{"formula": "Lu2PSe", "sg": "P4/mmm", "xc": "r2SCAN+rVV10", "density [g/cm³]": 9.01, "energy above competing phases [meV/atom]": 48, "cohesive energy [eV/atom]": 5.74, "states at Fermi level [per eV per atom]": 0.27}
{"formula": "tetragonal FeGaN₂", "sg": "No. 122", "xc": "r2SCAN+rVV10", "density [g/cm³]": 5.67, "energy above competing phases [meV/atom]": 62, "cohesive energy [eV/atom]": 4.78}
{"formula": "monoclinic C₆MoNb₃Ti₂", "sg": "No. 12", "xc": "r²SCAN", "density [g/cm³]": 7.00, "energy above competing phases [meV/atom]": 44, "cohesive energy [eV/atom]": 7.33, "states at Fermi level [per eV per atom]": 0.37}
{"formula": "monoclinic CdTe₈Tl₄Zn₅", "sg": "No. 5", "xc": "r²SCAN", "density [g/cm³]": 6.97, "energy above competing phases [meV/atom]": 43, "cohesive energy [eV/atom]": 2.40}
{"formula": "tetragonal BiFTe", "sg": "No. 129", "xc": "r²SCAN", "density [g/cm³]": 8.73, "energy above competing phases [meV/atom]": 192, "cohesive energy [eV/atom]": 2.93}
{"formula": "rhombohedral B₃Ga₃H₃O₁₂Y", "sg": "No. 146", "xc": "r²SCAN", "density [g/cm³]": 4.44, "energy above competing phases [meV/atom]": 45, "cohesive energy [eV/atom]": 5.54}
{"formula": "tetragonal pentavanadium trisilicide", "xc": "r²SCAN", "density [g/cm³]": 5.48, "energy above competing phases [meV/atom]": -74, "cohesive energy [eV/atom]": 5.29, "states at Fermi level [per eV per atom]": 0.58, "experiment": "density 5.36 g/cm³ (tetragonal)"}
{"formula": "tetragonal vanadium dioxide", "sg": "No. 87", "xc": "r2SCAN+U", "density [g/cm³]": 4.05, "energy above competing phases [meV/atom]": 13, "experiment": "VO2 (monoclinic, P21/c): density 4.65 g/cm³ (X-ray density)"}
{"formula": "cubic silver antimonate", "sg": "No. 216", "xc": "r²SCAN", "density [g/cm³]": 6.79, "energy above competing phases [meV/atom]": -57, "cohesive energy [eV/atom]": 3.94}
{"formula": "ScNbB4", "sg": "P6/mmm", "xc": "r²SCAN", "density [g/cm³]": 5.27, "energy above competing phases [meV/atom]": 28, "cohesive energy [eV/atom]": 6.81, "states at Fermi level [per eV per atom]": 0.15}
{"formula": "tetragonal CaN₄Na", "sg": "No. 141", "xc": "r²SCAN", "density [g/cm³]": 2.57, "energy above competing phases [meV/atom]": 44, "cohesive energy [eV/atom]": 4.07, "states at Fermi level [per eV per atom]": 0.34}
{"formula": "rhombohedral HfO₈Si₂Sr₂", "sg": "No. 166", "xc": "r2SCAN+rVV10", "density [g/cm³]": 5.74, "energy above competing phases [meV/atom]": 230, "cohesive energy [eV/atom]": 6.51}
{"formula": "hexagonal K₂Na₂O", "sg": "No. 194", "case": "no spin", "xc": "r²SCAN", "density [g/cm³]": 1.20, "cohesive energy [eV/atom]": 1.74, "states at Fermi level [per eV per atom]": 0.384}
{"formula": "tetragonal Ca₄GeMn", "sg": "No. 129", "xc": "r²SCAN", "density [g/cm³]": 2.46, "energy above competing phases [meV/atom]": 74, "cohesive energy [eV/atom]": 2.86, "states at Fermi level [per eV per atom]": 0.62}
{"formula": "tetragonal AgIn₅Rh₄", "sg": "No. 83", "case": "no spin", "xc": "r²SCAN", "density [g/cm³]": 10.58, "cohesive energy [eV/atom]": 4.05, "states at Fermi level [per eV per atom]": 0.391}
{"formula": "rutile-type vanadium(II) fluoride", "xc": "r²SCAN", "density [g/cm³]": 3.98, "energy above competing phases [meV/atom]": -114, "cohesive energy [eV/atom]": 5.19, "experiment": "density 3960 kg/m³, or 3.96 g/cm³ (tetragonal)"}
{"formula": "MoBO3", "sg": "P-62c", "xc": "r²SCAN", "density [g/cm³]": 5.02, "energy above competing phases [meV/atom]": 89, "cohesive energy [eV/atom]": 6.20}
{"formula": "Na2AgAl4Si2", "sg": "I4/mmm", "xc": "r²SCAN", "density [g/cm³]": 2.96, "energy above competing phases [meV/atom]": 7, "cohesive energy [eV/atom]": 3.29, "states at Fermi level [per eV per atom]": 0.10}
{"formula": "LiCa2In", "sg": "Fm-3m", "xc": "r²SCAN", "density [g/cm³]": 2.92, "energy above competing phases [meV/atom]": -17, "cohesive energy [eV/atom]": 2.42, "states at Fermi level [per eV per atom]": 0.55}
{"formula": "Ca2Zn17", "sg": "R-3m", "xc": "r²SCAN", "density [g/cm³]": 6.60, "energy above competing phases [meV/atom]": 14, "cohesive energy [eV/atom]": 1.73, "states at Fermi level [per eV per atom]": 0.30}
{"formula": "orthorhombic GaInK₂Sn₄", "sg": "No. 19", "xc": "r2SCAN+rVV10", "density [g/cm³]": 5.09, "energy above competing phases [meV/atom]": -12, "cohesive energy [eV/atom]": 2.95}
{"formula": "L12 scandium trialuminide", "xc": "r²SCAN", "density [g/cm³]": 3.06, "energy above competing phases [meV/atom]": -83, "cohesive energy [eV/atom]": 4.18, "states at Fermi level [per eV per atom]": 0.30, "experiment": "density 3.032 g/cm³ (X-ray density)"}
{"formula": "orthorhombic Co₃Hf₃Sb₂Sn", "sg": "No. 44", "xc": "r²SCAN", "density [g/cm³]": 10.75, "energy above competing phases [meV/atom]": 26, "cohesive energy [eV/atom]": 5.19, "states at Fermi level [per eV per atom]": 0.84}
{"formula": "triclinic CaCl₅LiSn", "sg": "No. 1", "xc": "r2SCAN+rVV10", "density [g/cm³]": 2.56, "energy above competing phases [meV/atom]": 83, "cohesive energy [eV/atom]": 3.69}
{"formula": "orthorhombic Al₂Bi₂KNaSb₆", "sg": "No. 31", "xc": "r2SCAN+rVV10", "density [g/cm³]": 5.44, "energy above competing phases [meV/atom]": 12, "cohesive energy [eV/atom]": 2.87}
{"formula": "triclinic Au₄Bi₇O₁₈Y", "sg": "No. 1", "xc": "r²SCAN", "density [g/cm³]": 9.57, "energy above competing phases [meV/atom]": 20, "cohesive energy [eV/atom]": 3.99}
{"formula": "orthorhombic FO₄PSn", "sg": "No. 62", "xc": "r2SCAN+rVV10", "density [g/cm³]": 4.41, "energy above competing phases [meV/atom]": -6, "cohesive energy [eV/atom]": 5.10}
{"formula": "tetragonal LiO₄TiW", "sg": "No. 91", "xc": "r2SCANh", "density [g/cm³]": 7.00, "energy above competing phases [meV/atom]": 167}
{"formula": "triclinic In₃MgP₅Sn", "sg": "No. 1", "xc": "r2SCAN+rVV10", "density [g/cm³]": 4.23, "energy above competing phases [meV/atom]": 5, "cohesive energy [eV/atom]": 3.46}
{"formula": "monoclinic AgAuIn₂Se₂Te₂", "sg": "No. 5", "xc": "r2SCAN+rVV10", "density [g/cm³]": 6.52, "energy above competing phases [meV/atom]": 74, "cohesive energy [eV/atom]": 3.17, "states at Fermi level [per eV per atom]": 0.00}
{"formula": "cubic CsGe", "sg": "No. 218", "xc": "r²SCAN", "density [g/cm³]": 4.19, "energy above competing phases [meV/atom]": -164, "cohesive energy [eV/atom]": 2.60, "experiment": "density 4.28 g/cm³ (cubic)"}
{"formula": "hexagonal scandium aluminate", "sg": "No. 186", "xc": "r²SCAN", "density [g/cm³]": 3.85, "energy above competing phases [meV/atom]": 38, "cohesive energy [eV/atom]": 6.77, "experiment": "ScAlO3 (perovskite, Pnma): density 4.28 g/cm³"}